First-principles data

MnRhTiSe₄ [No. 8] by DFT-r2SCAN => Mn 3d PDOS per atom integrated over occupied states 5.4, DOS-weighted average of E − EF over occupied Mn 3d states -3.65 eV, Rh 4d PDOS per atom integrated over occupied states 8.0, DOS-weighted average of E − EF over occupied Rh 4d states -3.13 eV, Ti 3d PDOS per atom integrated over occupied states 2.8, DOS-weighted average of E − EF over occupied Ti 3d states -3.07 eV
C₉H₇ClO₂ [No. 14] by r2SCAN+rVV10 => C 2p PDOS per atom integrated over occupied states 2.6, mean energy of the filled carbon 2p states measured from the valence band edge -3.61 eV, H 1s PDOS per atom integrated over occupied states 0.7, mean energy of the filled hydrogen 1s states measured from the valence band edge -5.72 eV, O 2p PDOS per atom integrated over occupied states 4.7, mean energy of the filled oxygen 2p states measured from the valence band edge -3.91 eV